First-principles data

| crystal | symmetry | system | method | result | observed |
|---|---|---|---|---|---|
| ClNTa | R-3m, #166 | - | a learned potential, on a structure that the potential relaxed and DFT didn't | volume of the MLFF-optimized structure without DFT optimization 15.87 A^3/atom; MLIP formation energy (MLIP-relaxed structure, no DFT relaxation) -1.189 eV atom⁻¹; MLIP energy above competing phases (MLIP-relaxed structure, no DFT relaxation) 138 meV atom⁻¹ | - |
| Sr2Y4Cu2Fe2O13 | C2/c | (71-2) surface | r2SCAN+U | surface energy 1.10 J/m^2 | - |
| F2O3V2 | C2/m, #12 | - | r2SCAN+U+rVV10 | E_form -2.58 eV atom⁻¹ | - |
| N5OPSi3 | P21, #4 | - | r2SCAN meta-GGA | net magnetization 0.00 μB per atom | - |
| CsIn5Te8 | I-4m2, #119 | temperature: 300 | Boltzmann equation in PET-MAD, on a structure that the potential relaxed and DFT didn't | Tr(κL)/3 at room temperature (BTE, ML interatomic potential) 0.59 W/m·K; lattice contribution to the thermal conductivity at room temperature, maximum over all directions (Boltzmann transport, machine-learnt potential) 0.72 W/m·K; phonon thermal conductivity κph in the direction where it is lowest, from the Boltzmann equation with an ML potential at room temperature 0.52 W/m·K; highest-to-lowest directional ratio of lattice thermal conductivity κl at room temperature obtained by solving the BTE with a machine learning potential (MLP) 1.38; average lattice thermal conductivity without isotope scattering at room temperature from the Boltzmann transport equation with a machine-learned interatomic potential 0.59 W/m·K; mean ratio of phonon linewidth to phonon frequency at room temperature from the Boltzmann equation with MLIP force constants 2.02 % | - |
| B4CaN2OSc4 | P3m1, #156 | - | r2SCAN meta-GGA | electrical resistivity of a square nanowire 8 nm wide at room temperature (r2SCAN, with any SOC correction) 29.6 μΩ-cm; r2SCAN Drude scattering time τ of electrons at room temperature, including any SOC correction 22.8 fs; phonon-limited resistivity at 77 K from the Ziman formula (r2SCAN, including any spin-orbit correction) 0.67 μΩ-cm; ħω_p (r2SCAN, incl. any SOC correction) 3.00 eV; (1/ρ)(dρ/dT) of the phonon-limited resistivity at room temperature in r2SCAN with any SOC correction 0.540 % per K; ratio of the largest to the smallest principal resistivity 475.57 | - |
| ZnI2 | Ibam | - | HSE06+D3 | E_form -0.64 eV atom⁻¹ | ZnI2 (I41/acd): formation enthalpy -50.5 kcal/mol, or -0.73 eV/atom (298 K) |
| Na4(CN)2(CN2) | I-42d | - | r2SCAN, of the electrons alone, at long wavelengths | birefringence magnitude 0.117; refractive index 1.549 | - |
| AlFeMgO4 | Imma, #74 | - | r2SCAN+U | D_calc 4.10 g/cc; energy above the convex hull of competing phases 31 meV atom⁻¹ | - |
| BiNaS4Si | P4/nnc, #126 | - | a learned potential, harmonic, on a structure that the potential relaxed and DFT didn't | wavenumber of the lowest-lying q = 0 optical phonon computed with an ML potential (negative for an unstable mode) -4 cm⁻¹; highest Γ-point phonon frequency without LO-TO splitting (machine-learning potential) 550 cm⁻¹; MLIP-predicted frequency of the softest cell-doubling mode (negative for an unstable mode) 1 cm⁻¹; phonon ω_max (MLIP) 550 cm⁻¹ | - |
| MnTa | Pm-3m, #221 | - | r2SCAN meta-GGA | net magnetization 0.00 μB per atom | - |
| AsBi4Mg5Se15Y15 | P4/mmm, #123 | - | r2SCAN+rVV10, from the Fermi surface | mean free-carrier plasma frequency ωpl 3.83 eV | - |
| Te3Se | P3121 | - | HSE06 hybrid DFT | calculated E_gap 0.54 eV | - |
| As4CsNa2 | P4/mmm, #123 | - | r2SCAN, from the optical spectrum | conduction-electron plasma energy 6.95 eV | - |
| Co4O9Rh2 | P-3c1, #165 | - | r2SCAN meta-GGA | V/N 9.1 A^3/atom | - |
| Fe2Na3O12P3Sr | C2/c, #15 | - | r2SCAN+U | V/N 12.2 A^3/atom | - |
| HgBeSe2 | I-42d | - | HSE06 hybrid DFT | calculated E_gap 1.86 eV | - |
| IrPtRa6 | R3, #146 | - | r2SCAN meta-GGA | D_calc 6.55 g/cc; energy above the convex hull of competing phases -2 meV atom⁻¹; cohesion energy 3.02 eV atom⁻¹; total density of states (TDOS) at EF 0.72 per eV per atom | - |
| Ga6LiSi | Imm2, #44 | - | r2SCAN+rVV10 | bulk elastic modulus 57 GPa | - |
| H3NiSr | Pm-3m, #221 | - | r2SCAN meta-GGA | polarization contrast in reflectance at 555 nm 0 points | - |
| RbTlCdS3 | Cc | - | r2SCAN+rVV10 | D_calc 4.83 g/cc; energy above the convex hull of competing phases -6 meV atom⁻¹; cohesion energy 3.09 eV atom⁻¹ | - |
| AlB8Li2Zr | P6/mmm, #191 | - | r2SCAN meta-GGA | D_calc 3.27 g/cc; energy above the convex hull of competing phases 142 meV atom⁻¹; cohesion energy 5.47 eV atom⁻¹; total density of states (TDOS) at EF 0.19 per eV per atom | - |
| GeIn2S | I-42d, #122 | - | HSE06 hybrid DFT | calculated E_gap 0.59 eV | - |
| α-zinc phosphide | - | temperature: 900, bands: hse06, carriers: holes, doping: 19 | perturbation theory (r2SCAN) | ion-clamped dielectric constant passed to AMSET 11.6 | - |